* Si5Ge2Sn3 in #160: PET-OMAD-S (machine-learned potential) lowest ω_opt(Γ) (< 0 if imaginary) 12.74 cm-1